1. cubic cobalt monogermanide: PBEsol compression modulus 185 GPa
2. tetragonal AgCuZnSiTe₄ (#82), hydrogen interstitial: the study of a defect (r2SCAN, against HSE06's band edges) defect formation energy at mid-gap under the most favorable growth conditions 1.61 eV
3. monoclinic ordered CuNbSe₁.₅S₀.₅ (#14): HSE06 calculated direct band gap 0.62 eV, calculated band gap with SOC 0.29 eV
4. trigonal Ta₂Au₂C (#164): r2SCAN calculated density 16.49 g/cm^3, atomization energy per atom 6.48 eV per atom, electronic density of states at the Fermi level N(E_F) 0.437 per eV per atom
5. orthorhombic Li₃Au₅ (#65), (010) surface, slab: large: r2SCAN ΔE_H* (r2SCAN) -0.36 eV, ΔE_S* (r2SCAN) -2.03 eV, r²SCAN adsorption energy difference ΔE_H* − ΔE_S* 1.67 eV
6. triclinic ordered Na₂Ba₀.₇₅Sr₀.₂₅MgP₂O₈ (#2): r2SCAN ΔE_f -2.81 eV per atom
7. monoclinic Mn₃Al₃O₈ (#12): HSE06 calculated VBM–CBM gap 2.84 eV
8. rhombohedral ordered CoSn₀.₀₆₂₅Si₀.₉₃₇₅ (#146): r2SCAN calculated VBM–CBM gap 0.00 eV
9. Nd3NS3 (Pnma), (100) surface: r2SCAN (remark: 4f levels left out) E_vac − E_VBM 5.04 eV
10. orthorhombic Hf₄Nb₄TlSi₈Sb₄Te₄ (#65): r2SCAN magnetization M 0.00 μB per atom
11. monoclinic AlTe (aluminum monotelluride) (#14): r2SCAN+rVV10 volume per atom 33.1 A^3/atom
12. tetragonal RbSr₅Cr₈P₈ (#123): r2SCAN+rVV10 ΔE_f -0.76 eV per atom